DFT results

free-standing (011) slab of polar orthorhombic (Pca21) HfO2 with 8 cation layers, polar axis: c, cell: 1x2 (74 Å²), adsorbates: OH⁻ (positive face) and H⁺ (negative face), pairs per cell: 1 | r2SCAN on r2SCAN+rVV10 geometries (remark: not checked against measurements; sensitive to the arrangement of H) | vacuum-level shift on going from the negatively to the positively polarised face: -0.51 eV
a free-standing (011) film of 4 cation layers cut from polar orthorhombic (Pca21) Hf0.5Zr0.5O2, polar axis c, Hf and Zr in alternate planes, bare | r2SCAN+rVV10 (remark: not checked against measurements; it may have no barrier to the lower form; only metastable) | vacuum-level shift on going from the negatively to the positively polarised face: -0.50 eV